crystal	space group	theory	alloy formation enthalpy from the P3m1 parent compounds TaSi3C4 and HfSi3C4 [meV atom⁻¹]
trigonal TaHf2Si9C12	P31m	PBE	0.944